Task: estimate the DFT (LDA) result for the (101) surface of CeFe2Si2 [I4/mmm] (10.9 Å film) (remark: doubtful).
Answer: surface energy 2.58 J/m²

Task: estimate the DFT-PBE result for trigonal As5 Ga4 In2 Sb1 [P3m1, #156].
Answer: theoretical gap between filled and empty levels 0.082 eV

Q: What does DFT-PBEsol give for the (11-20) face of anti-CdI2-type Ti2O [P-3m1, #164] (film thickness 5.9 Å)?
A: The density of states within about 0.2 eV of the Fermi level is 1.008 states/eV per atom.

Task: estimate the optB88-vdW result for Al substituting for Sn in IrSn2 [Fm-3m] (1 in 16).
Answer: density of states within about 0.4 eV of the Fermi level 0.452 states/eV per atom

Q: What does PBE+D3(BJ) give for a sheet of monoclinic Br3 Y1 [C2/m, #12] (3L)?
A: The mean distance to the nearest neighbour is 2.794 Å, the height between the outermost atoms is 16.01 Å and the mean spacing of the layers is 6.398 Å.

Task: estimate the rSCAN result for the (101) face of tetragonal In1 K1 Te2 [I4/mcm, #140] (film thickness 11.4 Å).
Answer: electron affinity 3.53 eV

Task: estimate the PET-OMat-S (machine-learned potential) result for a substitutional phosphorus impurity at the silicon site (site 2 of 6) in rhombohedral Ge1 Si3 Sn1 [R3m, #160] (1/18 substitution).
Answer: substitution energy 0.27 eV

Q: What does DFT-PBEsol give for 6H-Ba3CaRu2O9?
A: The largest spin moment on one atom is 1.219 μB.

Task: estimate the PBE0@PBE result for the (0001) face of trigonal Bi2 Ca1 Mg2 [P-3m1, #164] (film thickness 22.8 Å).
Answer: ionization energy 4.36 eV

Task: estimate the RPBE result for the (100) surface of SnGeSi [Ima2] (6.2 Å film, hydrogen-capped).
Answer: ionization energy 4.58 eV

Task: estimate the PBE+D3(BJ) result for cubic As1 In4 Sb3 [P-43m, #215].
Answer: formation energy -0.06 eV per atom

Task: estimate the RPBE result for monoclinic Ge3 N8 Si3 [Pm, #6].
Answer: theoretical widest gap near the Fermi level 3.411 eV and theoretical gap between filled and empty levels 3.411 eV